Computed values

Crystal & Symmetry & System & Theory & Surface energy per unit area [J m-2] \\
\hline
Li$_2$IrReO$_6$(11$\bar{2}$0) & R$\bar{3}$, no. 148 & film thickness 10.3 Å & MACE-MPA-0 (machine-learned potential) & 0.94 \\